Computed values

Task: estimate the TASK result for an H interstitial defect near the Al₂O₃–Al₀.₂₅Ga₀.₇₅N(0001) interface (in a-Al₂O₃, 2.4 Å from interface 1 with the Ga face (0001) of Al₀.₂₅Ga₀.₇₅N, relaxed with 1 O bond(s) at charge +1 and 3 Al bond(s) at charge -1) (remark: one site in one model; its depth differs with its charge; the same calculation in HSE06 missed its lab check).
Answer: transition level above valence band of Al0.25Ga0.75N (+1/-1) 2.59 eV

Q: What does HISS give for the •Ga≡N3 defect near the interface of Si₃N₄ on polar-face Al₀.₂₅Ga₀.₇₅N (0.6 Å from interface 1 on the Al₀.₂₅Ga₀.₇₅N side, metal-face Al₀.₂₅Ga₀.₇₅N(0001) in contact with Si₃N₄) (remark: one site in one model; a metastable level in HSE06; the defect moves or rebonds away from this site; the same calculation in HSE06 failed its lab check on Si and SiC)?
A: The transition level above valence band of Al0.25Ga0.75N (0/-1) is 2.92 eV.

Q: What does r2SCAN give for a Ga dangling bond (backed by three N) with added F near the interface of SiO2 on the polar faces of Al0.25Ga0.75N (0.5 Å from interface 1 on the Al₀.₂₅Ga₀.₇₅N side, metal-face Al₀.₂₅Ga₀.₇₅N(0001) in contact with SiO₂) (remark: one site in one model; one charge is only metastable; a lower structure may be missing; the passivant doesn't stay bonded at the defect; the defect moves or rebonds away from this site; the same calculation in HSE06 missed its lab check)?
A: The transition level above valence band of Al0.25Ga0.75N (0/-1) is 3.06 eV and the transition level above valence band of Al0.25Ga0.75N (-1/-2) is 3.64 eV.